First-principles data

wurtzite gallium nitride, phosphorus incorporated on the nitrogen sublattice neighboring a nitrogen-site vacancy (P_N–V_N), charge 0, Cs symmetry; HSE06 at r²SCAN's lattice; average distance between the defect P atom and 4 neighboring Ga atoms 2.234 angstrom